Calculated properties

We ran PET-OMat-S (machine-learned potential) on hexagonal TiNbGeC (P-6m2) and found that its elastic tensor component C<sub>44</sub> is 131.9 GPa, its Poisson's ratio (Hill) is 0.247, its longitudinal wave velocity of the polycrystalline aggregate is 6.842 km s⁻¹, its polycrystalline transverse sound velocity is 3.966 km s⁻¹ and its Debye temperature from elastic constants is 544.2 K.
When tetragonal PbGaAlSe<sub>4</sub> (P4/nbm) is calculated with B3LYP, the elastic tensor component C<sub>44</sub> is 15.52 GPa, the Poisson's ratio (Hill) is 0.294, the longitudinal wave velocity of the polycrystalline aggregate is 3.074 km s⁻¹, the polycrystalline transverse sound velocity is 1.660 km s⁻¹ and the Debye temperature from elastic constants is 180.4 K.
When rhombohedral Pb<sub>3</sub>ZnSTe<sub>3</sub> (R3m) is calculated with PBEsol, the elastic tensor component C<sub>44</sub> is 18.93 GPa, the Poisson's ratio (Hill) is 0.384, the longitudinal wave velocity of the polycrystalline aggregate is 2.942 km s⁻¹, the polycrystalline transverse sound velocity is 1.277 km s⁻¹ and the Debye temperature from elastic constants is 140.6 K.
When SrLaPdIn (F-43m) is calculated with PBEsol, the elastic tensor component C<sub>44</sub> is 6.36 GPa, the ħω_p (directional average) is 4.002 eV, the mean ρ<sub>0</sub> × λ over crystal directions is 15.42 10⁻¹⁶ Ω m², the Poisson's ratio (Hill) is 0.445, the longitudinal wave velocity of the polycrystalline aggregate is 2.962 km s⁻¹ and the polycrystalline transverse sound velocity is 0.933 km s⁻¹.
We ran PET-OMat-S (machine-learned potential) on trigonal KAgSnCl<sub>6</sub> (P312) and found that its elastic tensor component C<sub>44</sub> is 4.69 GPa, its Poisson's ratio (Hill) is 0.361, its longitudinal wave velocity of the polycrystalline aggregate is 2.563 km s⁻¹, its polycrystalline transverse sound velocity is 1.194 km s⁻¹ and its Debye temperature from elastic constants is 126.8 K.
When tetragonal ordered Ga<sub>0.8</sub>Al<sub>0.2</sub>P (I-4m2) is calculated with PET-OMAD-S (machine-learned potential), the elastic tensor component C<sub>44</sub> is 57.50 GPa, the Poisson's ratio (Hill) is 0.265, the Vickers hardness H<sub>V</sub> from an empirical formula is 6.663 GPa, the longitudinal wave velocity of the polycrystalline aggregate is 6.032 km s⁻¹, the polycrystalline transverse sound velocity is 3.412 km s⁻¹ and the Debye temperature from elastic constants is 414.9 K.
When rhombohedral V<sub>2</sub>IrC (R3m) is calculated with PET-OMAD-S (machine-learned potential), the elastic tensor component C<sub>44</sub> is 111.5 GPa, the Poisson's ratio (Hill) is 0.297, the longitudinal wave velocity of the polycrystalline aggregate is 6.297 km s⁻¹, the polycrystalline transverse sound velocity is 3.385 km s⁻¹ and the Debye temperature from elastic constants is 502.8 K.
When trigonal Cd<sub>6</sub>S<sub>2</sub>SeTe<sub>3</sub> (P3m1) is calculated with PET-OMat-S (machine-learned potential), the elastic tensor component C<sub>44</sub> is 11.79 GPa, the Poisson's ratio (Hill) is 0.344, the longitudinal wave velocity of the polycrystalline aggregate is 3.352 km s⁻¹, the polycrystalline transverse sound velocity is 1.636 km s⁻¹ and the Debye temperature from elastic constants is 172.9 K.
When tetragonal HfZr<sub>4</sub>Cu (P4/mmm) is calculated with PET-MAD-S 1.6 (machine-learned potential), the elastic tensor component C<sub>44</sub> is 59.36 GPa, the Poisson's ratio (Hill) is 0.323, the longitudinal wave velocity of the polycrystalline aggregate is 4.074 km s⁻¹, the polycrystalline transverse sound velocity is 2.083 km s⁻¹ and the Debye temperature from elastic constants is 251.2 K.
We ran PET-MAD-S 1.6 (machine-learned potential) on tetragonal MgCuP (P4/nmm) and found that its elastic tensor component C<sub>44</sub> is 62.46 GPa, its Poisson's ratio (Hill) is 0.281, its longitudinal wave velocity of the polycrystalline aggregate is 5.967 km s⁻¹, its polycrystalline transverse sound velocity is 3.291 km s⁻¹ and its Debye temperature from elastic constants is 443.9 K.
We ran r2SCAN on cubic MgNi<sub>2</sub>Al (Fm-3m) and found that its elastic tensor component C<sub>44</sub> is 103.0 GPa, its Poisson's ratio (Hill) is 0.305, its longitudinal wave velocity of the polycrystalline aggregate is 6.255 km s⁻¹, its polycrystalline transverse sound velocity is 3.312 km s⁻¹ and its Debye temperature from elastic constants is 474.7 K.
We ran PET-MAD-S 1.6 (machine-learned potential) on trigonal Al<sub>3</sub>PAsSb (P3m1) and found that its elastic tensor component C<sub>44</sub> is 33.45 GPa, its Poisson's ratio (Hill) is 0.264, its Vickers hardness H<sub>V</sub> from an empirical formula is 5.440 GPa, its longitudinal wave velocity of the polycrystalline aggregate is 5.641 km s⁻¹, its polycrystalline transverse sound velocity is 3.193 km s⁻¹ and its Debye temperature from elastic constants is 365.6 K.
We ran PET-OMat-S (machine-learned potential) on tetragonal LaRuNAs (P4/nmm) and found that its elastic tensor component C<sub>44</sub> is 73.14 GPa, its Poisson's ratio (Hill) is 0.300, its longitudinal wave velocity of the polycrystalline aggregate is 5.364 km s⁻¹, its polycrystalline transverse sound velocity is 2.867 km s⁻¹ and its Debye temperature from elastic constants is 367.1 K.
We ran SevenNet-l3i5 (machine-learned potential) on rhombohedral SrMgAl<sub>2</sub> (R3m) and found that its elastic tensor component C<sub>44</sub> is 16.25 GPa, its Poisson's ratio (Hill) is 0.307, its longitudinal wave velocity of the polycrystalline aggregate is 5.139 km s⁻¹, its polycrystalline transverse sound velocity is 2.712 km s⁻¹ and its Debye temperature from elastic constants is 301.1 K.
When TaAl3 (Pm-3m) is calculated with r2SCAN, the elastic tensor component C<sub>44</sub> is 98.80 GPa, the Poisson's ratio (Hill) is 0.276, the longitudinal wave velocity of the polycrystalline aggregate is 5.808 km s⁻¹, the polycrystalline transverse sound velocity is 3.232 km s⁻¹ and the Debye temperature from elastic constants is 428.6 K.
When tetragonal Ti<sub>4</sub>Mn (I4/m) is calculated with SevenNet-l3i5 (machine-learned potential), the elastic tensor component C<sub>44</sub> is 2.41 GPa, the Poisson's ratio (Hill) is 0.460, the longitudinal wave velocity of the polycrystalline aggregate is 5.041 km s⁻¹, the polycrystalline transverse sound velocity is 1.380 km s⁻¹ and the Debye temperature from elastic constants is 187.8 K.